formula & space group & system & functional & remark & result \\
\hline
Ruddlesden-Popper Ba₂ZrO₄ & I4/mmm & Ni_Zr defect, at the chemical potential limit most favorable to the defect & r2SCAN with HSE06 band edges & further charges may be stable & midgap formation energy 0.09 eV \\
CsRbHg₂Cl₆ & C2/c & - & r2SCAN+rVV10 & - & V_zz at the Rb nucleus -2.11 ×10²¹ V/m² \\
Ba₃ScTi₂O₈ & P3̄m1 & - & DFT-r2SCAN & - & magnetic Curie temperature 74 K; magnon bandwidth W 755 meV \\
Sr2NiO4 & Fd-3m & - & DFT-r2SCAN & - & spin-wave stiffness coefficient 45 meV Å²; exchange stiffness 0.67 pJ/m \\
Ca₃Ga₂Ge₃O₁₂ (CGGG) & Ia3̄d & absolute temperature 300 K & DFT-r2SCAN & - & wavenumber below which vibrational modes carry 50% of the heat current 55 1/cm; wavenumber below which vibrational modes carry 90% of the heat current 151 1/cm \\
Li₂CuP₂O₇ (lithium copper pyrophosphate) & C2/c & absolute temperature 300 K & DFT-r2SCAN & - & κ_L 4.2 W/m·K; isotopically pure lattice thermal conductivity 4.2 W/m·K; lattice thermal conductivity at a grain size of 100 nm 3.0 W/m·K; lattice heat diffusivity 1.9 mm²/s; C_v-weighted anharmonic phonon linewidth as % of frequency 1.8 \\
TiVMn₂ & Fm3̄m & - & DFT-r2SCAN & - & bulk modulus 58 GPa \\
BiSnSbO6 & P-31c & W on Sb's site, in the growth that favours it most & r2SCAN with HSE06 band edges & further charges may be stable & midgap formation energy 0.49 eV \\
BaMgAuZn2 & Imm2 & - & DFT-r2SCAN & - & V_zz at the Au nucleus -16.8 ×10²¹ V/m²; electric field gradient asymmetry η at the gold nucleus 0.86; magnitude of the Au quadrupole coupling constant 222 MHz; max. NQR freq. (Au) 124 MHz \\
Ga₀.₈₁₂₅In₀.₁₈₇₅N/Al₀.₉₃₇₅In₀.₀₆₂₅N interface, coherently strained to (0001)-oriented Al₀.₀₆₂₅Ga₀.₉₃₇₅N & - & - & HSE06 + spin-orbit coupling & this method failed a lab check: barrier for holes & valence band offset (first layer relative to the second layer) 0.715 eV \\
TiIr₂Al₈ & Immm & 193Ir Mössbauer resonance & DFT-r2SCAN & - & quadrupole splitting ΔE_Q of Ir -2.96 mm/s; V_zz at the Ir nucleus -19.0 ×10²¹ V/m²; electric field gradient asymmetry η at the iridium nucleus 0.26 \\
AsP & R3̄m & - & r2SCAN+rVV10 & - & root-mean-square displacement of As along one axis at 298 K 0.098 Å; root-mean-square displacement of P along one axis at 298 K 0.100 Å \\
Ca2AgBiS4 & Fmm2 & - & GW (G0W0@r2SCAN) & - & theoretical band gap 1.54 eV \\
La₂Mn₃IrSi₄ & P4̄m2 & - & r2SCAN + spin-orbit coupling & - & m_orb(Ir) for M ∥ c -0.032 Bohr magnetons; Ir orbital magnetic moment (spin quantization axis along a) -0.003 Bohr magnetons \\
Ag₂CdSnSeS₃ & Cm & Sb_Sn defect & DFT-HSE06 & - & trap level E_t − E_v (0/+) 0.93 eV; trap depth E_c − E_t (0/+) 0.20 eV \\
NbP₄O₁₂ & C2/c & absolute temperature 600 K & DFT-r2SCAN & - & median phonon MFP for thermal transport 8.0 nm; median heat-carrier speed 3.1 km s⁻¹; median phonon scattering time for heat-carrying modes 2.1 ps \\
Ba₃CaGe₂ & Ibam & hole transport & r2SCAN + spin-orbit coupling & The undoped crystal's own electrons and holes change the coefficient by 10 μV/K or more up to 10¹⁸ per cm³ at 300 K, up to 10¹⁹ at 600 K and up to 10²⁰ at 900 K, and the second set's often at heavier doping and lower temperature too. Those values, of which some even have their sign reversed, hang on the gap, and on giving electrons and holes the same relaxation time. r2SCAN usually makes a gap too narrow. HSE06 gives these bands a gap of 0.33 eV & Seebeck coefficient α for a doping density of 1e+19/cm³ at 900 K 23 μV K⁻¹ \\
Sc₈PtGa₂ & C2/m & - & DFT-r2SCAN & - & V_zz at the Pt nucleus -3.89 ×10²¹ V/m²; electric field gradient asymmetry η at the platinum nucleus 0.33 \\
MoMnIr₂ & P4/mmm & - & DFT-r2SCAN & - & V_zz at the Mo nucleus -0.42 ×10²¹ V/m²; magnitude of the Mo quadrupole coupling constant 0.222 MHz; max. NQR freq. (Mo) 0.067 MHz \\
FeAl₂Si₂ & C2/m & - & DFT-r2SCAN & - & energy above the convex hull 57 meV per atom; D(E_F) 0.26 per eV per atom; unrenormalised electronic heat capacity coefficient 3.05 mJ/(mol K²); density ρ 3.96 g/cc \\
Fm3̄m TaN(100) grown on F4̄3m BAs(100) & - & - & r2SCAN+rVV10 & - & shortest nearest-neighbor distance across the interface 1.54 Å; interface dipole barrier -1.57 eV \\
La₂Cu₂O₂SeS & P4mm & negative charge carriers (e⁻) & HSE06 + spin-orbit coupling & - & Seebeck coefficient α for a doping density of 1e+18/cm³ at 900 K -642 μV K⁻¹; Seebeck coefficient α for a doping density of 1e+19/cm³ at 900 K -445 μV K⁻¹; Seebeck coefficient α for a doping density of 1e+20/cm³ at 900 K -255 μV K⁻¹; Seebeck coefficient α for a doping density of 1e+21/cm³ at 900 K -119 μV K⁻¹ \\
Sr2CoTaO6 & C2/m & - & r2SCAN+U & - & electric field gradient asymmetry η at the tantalum nucleus 0.99; magnitude of the Ta quadrupole coupling constant 1.17 MHz; max. NQR freq. (Ta) 0.224 MHz \\
AgMoO₂(PO₄) & P2₁/c & Cd_Ag defect, Wyckoff position 4e (0.37, 0.7, 0.86), at the chemical potential limit most favorable to the defect & r2SCAN with HSE06 band edges & further charges may be stable & midgap formation energy 0.14 eV \\